Calculated properties

IrNi₂Zn₄ in I4/mmm, tetragonal, Ru-for-Ir substitution (Ru_Ir), 1 in 4 by TPSS -> DOS within ~0.4 eV of EF 0.373 states/eV per atom
CdGePAs in C2, monoclinic, Al-for-Ge substitution (Al_Ge), 1 in 10 by HSE06 (remark: doubtful) -> ΔE_sub -0.18 eV
MnSnSe₄ in C2/m, monoclinic by v2-sregTM -> DOS within ~0.2 eV of EF 0.142 states/eV per atom, DOS spin polarization near EF 1.58 %, maximum spin magnetic moment on a single atom 3.080 μ_B
Ti₂Co(100) in I4/mmm, tetragonal, 11.8 Å film by PBEsol+SOC -> DOS within ~0.2 eV of EF 1.169 states/eV per atom, maximum spin magnetic moment on a single atom 0.543 μ_B, largest orbital moment magnitude on any atom 0.041 μ_B
Ga3Al5N7As in Cm, Sn substituting for Ga (site 1 of 3), 1 in 6 by r2SCAN -> a-axis lattice constant 22.14 angstrom, unit-cell edge length b 3.197 angstrom, cell length c 5.662 angstrom, per-atom volume change ΔV/V0 1.792 %
ZrSn₃S₆Se₂ in P3m1, trigonal, P-for-S substitution (P_S) (site 4 of 6), 1 in 18 by MACE-MPA-0+D3(BJ) (machine-learned potential) -> ΔE_sub 1.80 eV
Ag₂Al₆As₃PTe₄ in Fmm2, orthorhombic by HSE06 -> mass per unit volume 4.518 g cm⁻³, average distance from each atom to its closest neighbor 2.531 angstrom, a-axis lattice constant 8.231 angstrom, unit-cell edge length b 8.233 angstrom, cell length c 24.81 angstrom, mean As–neighbor distance (4 nearest neighbors) 2.485 angstrom
tetragonal rutile VO₂ by PBEsol+SOC -> DOS within ~0.4 eV of EF 0.552 states/eV per atom, maximum spin magnetic moment on a single atom 1.028 μ_B, largest orbital moment magnitude on any atom 0.023 μ_B
In₂BiSbTe₄ in P2/m, monoclinic, neutral vacancy on the In sublattice (V_In) (site 2 of 2), 32-atom cell, from the pure elements by PET-OMAD-S (machine-learned potential) -> E_form 0.19 eV
Cd5HgS4Te2 in P1, neutral S vacancy (site 4 of 4), 24-atom cell, from the pure elements by r2SCAN -> E_form 1.56 eV
Fe4B3 in C2/c, (001) surface, 11.1 Å film by PBEsol -> net magnetic moment μ 0.91 μB per atom
K2NiF4-type Ba₂SnO₄, Cd-for-Sn substitution (Cd_Sn), 1 in 5 by PBEsol -> calculated widest DOS gap near the Fermi level EF 2.484 eV, calculated HOMO-LUMO energy gap ΔEHL 0.000 eV
Mg₄YPt₂ in P4₂/mnm, tetragonal, Ag-for-Mg substitution (Ag_Mg), 1 in 32 by HISS -> DOS within ~0.4 eV of EF 0.394 states/eV per atom
ScInAl in P6̄m2, hexagonal by r2SCAN -> a-axis lattice constant 4.653 angstrom, cell length c 3.253 angstrom, mass per unit volume 5.085 g cm⁻³, average distance from each atom to its closest neighbor 2.838 angstrom, min. internuclear distance 2.686 angstrom
SrMg₂Pt in R3m, rhombohedral, In-for-Mg substitution (In_Mg) (site 2 of 2), 12.5% In by r2SCAN -> a-axis lattice constant 4.653 angstrom, cell length c 16.88 angstrom, average distance from the impurity site to the 6 nearest atoms 2.862 angstrom, per-atom volume change ΔV/V0 0.136 %
Pd₂In(110) in C2/m, monoclinic, 14.7 Å film by BEEF-vdW -> DOS within ~0.2 eV of EF 0.350 states/eV per atom